Simulation summary

| Compound | Symmetry | Method | Remark | Formation energy [eV/atom] | lab value |
|---|---|---|---|---|---|
| sodium monoxide | I4_1/amd | r2SCAN meta-GGA | - | -1.2 | Na2O (Fm-3m): formation enthalpy = -415.9 kJ/mol (298 K) |
| Au2 Hg1 S3 Se1 Si1 | Cm | WC | doubtful: it includes the strain energy of another functional's geometry | -0.2 | - |
| Sb2 Sc3 Te1 | C2/c | MACE-MPA-0 (machine-learned potential) | - | -1.0 | - |
| Al1 Mg2 Zn1 | P6_3/mmc | r2SCAN+D4 | doubtful: it includes the strain energy of another functional's geometry | 0.0 | - |
| Ag5Si2 | P-1 | DFT (PBEsol) | - | 0.1 | - |
| Ca1 Ge2 Ir1 Mn1 | I-4m2 | BEEF-vdW | - | -0.5 | - |
| Pd2 Ru1 Sc4 Zn1 | R-3m | r2SCAN meta-GGA | - | -0.7 | - |
| Ag1 Cu3 Si4 Zr2 | C222 | revTPSS | doubtful: it includes the strain energy of another functional's geometry | -0.5 | - |
| hexagonal WC | P-6m2 | DFT (PBEsol) | - | -0.2 | formation enthalpy = -9.1 kcal/mol (hexagonal) |
| Cu5 Ni6 Rh1 | Immm | TM | doubtful: it includes the strain energy of another functional's geometry | 0.0 | - |
| C1 Cu1 Mn1 Sc2 | P4/mmm | DFT (PBEsol) | not the ground state | -0.3 | - |
| Au1 In2 Pt11 Sc2 | I4/mmm | DFT (PBEsol) | - | -0.7 | - |
| Cu2S3 | R-3m | PET-OMat-S (machine-learned potential) | doubtful: it includes the strain energy of another functional's geometry | 0.1 | - |
| Cu1 Zn1 Zr6 | Pm-3 | r2SCAN meta-GGA | - | -0.1 | - |
| Hg2Cd3Se4Te | Imm2 | DFT (PBEsol) | - | -0.4 | - |
| Al5 Co6 Ti1 | Cmmm | rVV10 | doubtful: it includes the strain energy of another functional's geometry | -0.6 | - |
| Bi2 In2 Se5 | P-3m1 | DFT-LDA | doubtful: it includes the strain energy of another functional's geometry | -0.4 | - |
| Ba4 Ga1 O8 Ta1 | Cmmm | DFT (PBEsol) | - | -2.8 | - |
| BaTi2SnO6 | P4/mmm | rMS-RPBEl | doubtful: it includes the strain energy of another functional's geometry | -2.5 | - |
| Au6 Cu1 Pd1 | I4/mmm | DFT (PBEsol) | - | 0.0 | - |
| Mn1 N2 Se2 | P-3m1 | r2SCAN+rVV10 | - | -0.4 | - |
| Co2 In3 | P-3m1 | GAM | - | 0.2 | - |
| Fe11 Si1 | Cmmm | r2SCAN meta-GGA | - | -0.1 | - |
| ordered Mg0.2Zn0.8Se0.4Te0.6 | R3m | SCAN | doubtful: it includes the strain energy of another functional's geometry | -0.6 | - |
| Au1 Ge1 In1 Se4 | I-4 | DFT (PBEsol) | - | -0.3 | - |
| ordered Cs0.5K0.5GaPb | P4mm | PET-MAD-S 1.6 (machine-learned potential) | doubtful: it relaxed to a cell whose proportions differ from the given one's by over 8% | -0.2 | - |
| Au2 In2 Sb1 Sn1 | R3m | DFT-LDA | - | -0.1 | - |
| aluminum orthotantalate | Cmcm | DFT (PBEsol) | - | -2.8 | - |
| ordered Hg0.375Zn0.625S0.75Te0.25 | P3m1 | vdW-DF2 | doubtful: it includes the strain energy of another functional's geometry | -0.4 | - |
| Au1 Cu1 O1 | P2_1/m | WC | doubtful: it includes the strain energy of another functional's geometry | -0.1 | - |
| Nb1 S4 V1 | C2/m | rVV10 | - | -1.1 | - |
| Bi2 Ca1 O6 Sn1 | R3 | SevenNet-l3i5 (machine-learned potential) | - | -1.7 | - |